Simulation summary

Calculations on CF$_3$COOH/TiN(100), clean surface (intact molecule, surface coverage 0.86 nm^-2) with rev-vdW-DF2 (remark: at best metastable, as a reacted form is lower in r2SCAN+rVV10) yield a shortest bond from adsorbate O to surface Ti of 2.04 Å.